Computed values

CsTlCu2I4 (I222) by r2SCAN+rVV10 shifted to the HSE06 gap → RI (long-wavelength limit) 2.06, clamped-ion dielectric permittivity ε(∞) 4.22, refractive index at a wavelength of 589 nm 2.15, Δn(λ → ∞) 0.068, birefringence at 589 nm 0.069, Abbe number 15
La2Ir2Ga (C2/c) by DFT-r2SCAN → real relative permittivity (n² − k²) at 633 nm 1.3, ε$_2$ at 633 nm 19
Sr2Cu6ZnAl (C2/m) by DFT-r2SCAN → 3d-projected electron count per Cu site in the occupied bands 9.8, copper 3d band centre (filled states only, Fermi level at zero) -3.15 eV, 3d-projected electron count per Zn site in the occupied bands 10, zinc 3d band centre (filled states only, Fermi level at zero) -7.47 eV, 3p-projected electron count per Al site in the occupied bands 3.0, aluminum 3p band centre (filled states only, Fermi level at zero) -2.54 eV
Ti-Nb-In compound Ti$_5$NbIn$_2$ (I4/mmm) by DFT-r2SCAN → Ti–Nb nearest-neighbor distance 2.81 Å, NN Ti–Ti separation 2.81 Å, Ti–In nearest-neighbor distance 2.95 Å
NiRuAs (P21/m) by DFT-r2SCAN → ω$_p$ 2.09 eV, √⟨v_F²⟩ 2.10 ×10⁵ m/s, interconnect figure of merit ρλ 25.8 ×10⁻¹⁶ Ω m², ω$_p$,min 1.53 eV, maximum plasma energy ħω_p 2.71 eV, ρλ product along the best axis 15.6 ×10⁻¹⁶ Ω m²
Co-Ir-Al compound CoIrAl$_2$ (P4/mmm) by DFT-r2SCAN → calculated E$_g$ (with SOC) 0.00 eV
Ta-Ru-Be compound TaRu$_2$Be (Fm-3m) by DFT-r2SCAN → 5d-projected local density of states at the Fermi level per eV per tantalum atom 0.36, 4d-projected local density of states at the Fermi level per eV per ruthenium atom 1.00
Ca3NiGa3Si2 (P-62m) by DFT-r2SCAN → avg. Bader charge (Ca) 1.32 e, avg. Bader charge (Ni) -0.74 e, avg. Bader charge (Ga) -0.21 e, avg. Bader charge (Si) -1.29 e